DFT results

Crystal; Space group; Case; Functional; Remark; Result
InGa₅Sb₆; Pmm2; -; PBEsol; -; "min. optical phonon freq. at Γ (imag. as negative) 36.44 1/cm; lattice thermal conductivity at 300 K, averaged over x, y and z 13.55 W/(m·K); mean phonon thermal conductivity κ_ph at 300 K, excluding phonon-isotope scattering 13.70 W/(m·K)"
Sr₃Al₂As₄; C2/c; (100) in-plane biaxial strain of +1.5%, no out-of-plane cell relaxation; r2SCAN; -; "min. optical phonon freq. at Γ (imag. as negative) 53.41 1/cm; mean high-frequency relative permittivity 7.964; directionally averaged long-wavelength refractive index 2.822"
quaternary Heusler MnCoNiSn; F-43m; +1% biaxial strain in the (001) plane, other dimensions held; r2SCAN; -; min. optical phonon freq. at Γ (imag. as negative) 185.6 1/cm
MgTi₂O₄; Fd3̄m; +3% equibiaxial strain in (110); PET-OMat-S (machine-learned potential); -; min. optical phonon freq. at Γ (imag. as negative) 137.2 1/cm
PdPtAgGa; I4/mmm; +2% biaxial strain in the (001) plane, other dimensions held; PBEsol; -; min. optical phonon freq. at Γ (imag. as negative) 74.77 1/cm
CsAuICl; Cm; -; SevenNet-0 (machine-learned potential); doubtful: it relaxed to a cell whose proportions differ from the given one's by over 8%; min. optical phonon freq. at Γ (imag. as negative) 32.99 1/cm
SrGe4O9; C2; -; MACE-MPA-0 (machine-learned potential); -; min. optical phonon freq. at Γ (imag. as negative) 64.99 1/cm
Cu₂TiCl₆; R3; -; HSE06+D3(BJ); -; min. optical phonon freq. at Γ (imag. as negative) 54.94 1/cm
MgMoRh2; P4/mmm; -; PET-OMAD-S (machine-learned potential); -; min. optical phonon freq. at Γ (imag. as negative) 137.2 1/cm
SrAg₂Au₂; I4/mmm; -; WC; -; min. optical phonon freq. at Γ (imag. as negative) 69.39 1/cm
Ni4SnSiO8; F-43m; at 4 GPa; rigid-ion Morse (force field); -; min. optical phonon freq. at Γ (imag. as negative) 139.5 1/cm
rhombohedral Al₄C₃; -; under +5.4% shear between [0001] and [112̄0]; HSE06; -; min. optical phonon freq. at Γ (imag. as negative) 169.4 1/cm
TaPtAl; F-43m; -; PET-OMat-S (machine-learned potential); -; min. optical phonon freq. at Γ (imag. as negative) 179.7 1/cm
HfScZnGa; F-43m; -; r2SCAN; -; min. optical phonon freq. at Γ (imag. as negative) 148.3 1/cm
Ge₅C₃; I4̄2m; -; PET-OMat-S+D3(BJ) (machine-learned potential); -; min. optical phonon freq. at Γ (imag. as negative) 143.6 1/cm
KRb3Pd2H4; Amm2; -2.4% uniaxial strain along [010]; PBEsol; -; min. optical phonon freq. at Γ (imag. as negative) 36.27 1/cm
Mg₃ZnO₄; R3̄m; -; PBEsol; -; "min. optical phonon freq. at Γ (imag. as negative) 125.1 1/cm; lattice thermal conductivity at 300 K, averaged over x, y and z 11.22 W/(m·K); κ_L perpendicular to c at 300 K 14.00 W/(m·K); c-axis lattice thermal conductivity at 300 K 5.665 W/(m·K); mean phonon thermal conductivity κ_ph at 300 K, excluding phonon-isotope scattering 11.69 W/(m·K)"
Au₃CuCl₄; I4̄2m; -; PET-OMat-S (machine-learned potential); -; min. optical phonon freq. at Γ (imag. as negative) -80.46 1/cm
Pd3SeS5; R3; -; r2SCAN+D3(BJ); -; min. optical phonon freq. at Γ (imag. as negative) 134.5 1/cm
PbSnSSe; R3m; -0.8% axial strain in the [11̄00] direction; CHGNet 0.3.0 (machine-learned potential); -; min. optical phonon freq. at Γ (imag. as negative) 15.74 1/cm
MgLu₃O; Pm3̄m; +1% equibiaxial strain in (111); PBEsol; -; min. optical phonon freq. at Γ (imag. as negative) 96.77 1/cm
MoSi2-type Au₂Al; -; -; HSE06; -; min. optical phonon freq. at Γ (imag. as negative) 87.04 1/cm
BaScAl; I4/mmm; -; r2SCAN; -; min. optical phonon freq. at Γ (imag. as negative) 71.59 1/cm
In₃GaAl₂Sb₆; P3m1; -; PBEsol; -; "min. optical phonon freq. at Γ (imag. as negative) 23.76 1/cm; lattice thermal conductivity at 300 K, averaged over x, y and z 8.219 W/(m·K); κ_L perpendicular to c at 300 K 9.556 W/(m·K); mean phonon thermal conductivity κ_ph at 300 K, excluding phonon-isotope scattering 8.283 W/(m·K)"